Q: What does GGA-PBEsol give for a trigonal Al2 Ga1 Sb3(11-20) slab (space group #156) (4.4 Å thick film)?
A: The average nearest-neighbour interatomic distance is 2.617 Å, the height difference between the highest and lowest nuclei in the film is 2.778 Å and the minimum atomic pair distance r_min is 2.604 Å.

Q: What does r2SCAN+rVV10 give for a nanosheet of hexagonal BN (boron nitride) (space group #187) (3-layer-thick film)?
A: The average nearest-neighbour interatomic distance is 1.444 Å, the thickness between the outermost atoms is 6.549 Å and the mean layer spacing is 3.274 Å.

Q: What does r²SCAN give for the (100) surface plane of tetragonal GaSb (gallium antimonide) (space group #119) (16.3 Å thick film)?
A: The average nearest-neighbour interatomic distance is 2.804 Å, the height difference between the highest and lowest nuclei in the film is 14.04 Å and the minimum atomic pair distance r_min is 2.795 Å.

Task: estimate the GGA-PBEsol result for a trigonal C2 Si1 Zr1(11-20) slab (space group #156) (4.9 Å thick film).
Answer: average nearest-neighbour interatomic distance 1.946 Å, height difference between the highest and lowest nuclei in the film 3.639 Å and minimum atomic pair distance r_min 1.789 Å

Q: What does GGA-PBEsol give for a FeB-type titanium monosilicide(100) slab (16.1 Å thick film)?
A: The average nearest-neighbour interatomic distance is 2.455 Å, the height difference between the highest and lowest nuclei in the film is 14.57 Å and the minimum atomic pair distance r_min is 2.369 Å.

Task: estimate the GGA-PBE result for a slab model of the (100) surface of ZrAl3 (zirconium trialuminide) (thickness ~8 Å, Ir replacing the outermost Al atoms).
Answer: average nearest-neighbour interatomic distance 2.561 Å, thickness between the outermost atoms 6.443 Å and minimum distance d_min from a substitution site to any atom in the rest of the slab 2.498 Å

Task: estimate the GGA-PBEsol result for a tetragonal Ba1 O4 Sr1 Ti1(100) slab (space group #107) (7.9 Å thick film).
Answer: average nearest-neighbour interatomic distance 2.099 Å, height difference between the highest and lowest nuclei in the film 6.341 Å and minimum atomic pair distance r_min 1.841 Å

Task: estimate the GGA-PBE result for the (010) surface plane of orthorhombic MgSiAs2 (magnesium silicon arsenide) (space group #33) (12.6 Å thick film).
Answer: average nearest-neighbour interatomic distance 2.412 Å, height difference between the highest and lowest nuclei in the film 11.39 Å and minimum atomic pair distance r_min 2.247 Å

Task: estimate the r2SCAN+D3(BJ) result for a nanosheet of monoclinic Ga1 In3 S1 Se3 (space group #8) (1 layer thick).
Answer: average nearest-neighbour interatomic distance 2.536 Å, thickness between the outermost atoms 5.358 Å, a-axis length 3.893 Å and lattice parameter b 6.774 Å

Q: What does GGA-PBEsol give for a rhombohedral Cd1 Hg1 Se1 Te1(11-20) slab (space group #160) (8.9 Å thick film)?
A: The average nearest-neighbour interatomic distance is 2.639 Å, the height difference between the highest and lowest nuclei in the film is 7.448 Å and the minimum atomic pair distance r_min is 2.586 Å.

Task: estimate the GGA-PBEsol result for the (10-10) surface of Zr3CN2 (space group P-3m1) (5.6 Å film).
Answer: average nearest-neighbour interatomic distance 2.079 Å, height difference between the highest and lowest nuclei in the film 4.229 Å and minimum atomic pair distance r_min 2.030 Å

Q: What does GGA-PBE give for a rhombohedral Br1 Cl1 Cs2(10-10) slab (space group #166) (5.9 Å thick film)?
A: The average nearest-neighbour interatomic distance is 3.448 Å, the height difference between the highest and lowest nuclei in the film is 3.979 Å and the minimum atomic pair distance r_min is 3.381 Å.

Task: estimate the GGA-PBEsol result for the (110) surface plane of clausthalite (lead(II) selenide) (10.8 Å thick film).
Answer: average nearest-neighbour interatomic distance 2.941 Å, height difference between the highest and lowest nuclei in the film 8.459 Å and minimum atomic pair distance r_min 2.903 Å

Task: estimate the GGA-PBE result for an orthorhombic Pd1 Sn4(110) slab (space group #68) (8.6 Å thick film).
Answer: average nearest-neighbour interatomic distance 2.738 Å, height difference between the highest and lowest nuclei in the film 7.437 Å and minimum atomic pair distance r_min 2.713 Å

Task: estimate the GGA-PBEsol result for an orthorhombic Co1 Fe3(010) slab (space group #65) (5.9 Å thick film).
Answer: average nearest-neighbour interatomic distance 2.394 Å, height difference between the highest and lowest nuclei in the film 3.998 Å and minimum atomic pair distance r_min 2.347 Å

Task: estimate the GGA-PBE result for a 2H-ScCuO2(11-20) slab (space group #194) (6.5 Å thick film).
Answer: average nearest-neighbour interatomic distance 1.877 Å, height difference between the highest and lowest nuclei in the film 4.821 Å and minimum atomic pair distance r_min 1.829 Å

Q: What does GGA-PBE give for the (010) surface plane of monoclinic HfZrO4 (HZO) (space group #11) (3.6 Å thick film)?
A: The average nearest-neighbour interatomic distance is 1.991 Å, the height difference between the highest and lowest nuclei in the film is 1.915 Å and the minimum atomic pair distance r_min is 1.989 Å.

Task: estimate the GGA-PBE result for the (001) surface of rock-salt VC (space group Fm-3m) (8.3 Å film).
Answer: average nearest-neighbour interatomic distance 1.994 Å, height difference between the highest and lowest nuclei in the film 6.311 Å and minimum atomic pair distance r_min 1.918 Å

Q: What does PBE+D3(BJ) give for a nanosheet of trigonal BiI3 (bismuth iodide) (space group #162) (2-layer-thick film)?
A: The average nearest-neighbour interatomic distance is 3.096 Å, the thickness between the outermost atoms is 10.60 Å and the mean layer spacing is 6.962 Å.

Q: What does GGA-PBEsol give for a rhombohedral N2 Ti1 Zr1(11-20) slab (space group #166) (9.3 Å thick film)?
A: The average nearest-neighbour interatomic distance is 2.084 Å, the height difference between the highest and lowest nuclei in the film is 7.657 Å and the minimum atomic pair distance r_min is 1.970 Å.

Task: estimate the GGA-PBEsol result for a rhombohedral Al1 O3 Ti1(11-20) slab (space group #161) (7.4 Å thick film).
Answer: average nearest-neighbour interatomic distance 1.859 Å, height difference between the highest and lowest nuclei in the film 6.698 Å and minimum atomic pair distance r_min 1.788 Å

Q: What does LDA give for the (100) surface of MnP (space group Pnma) (10.4 Å film) (remark: doubtful)?
A: The average nearest-neighbour interatomic distance is 2.221 Å, the height difference between the highest and lowest nuclei in the film is 9.576 Å and the minimum atomic pair distance r_min is 2.196 Å.

Task: estimate the LDA result for an orthorhombic Mo1 Si6 W2(001) slab (space group #21) (6.6 Å thick film).
Answer: average nearest-neighbour interatomic distance 2.512 Å, height difference between the highest and lowest nuclei in the film 4.496 Å and minimum atomic pair distance r_min 2.429 Å

Task: estimate the r2SCAN+D3(BJ) result for a nanosheet of monoclinic Nb1 Se4 W1 (space group #12) (2-layer-thick film).
Answer: average nearest-neighbour interatomic distance 2.543 Å, thickness between the outermost atoms 9.856 Å and mean layer spacing 6.456 Å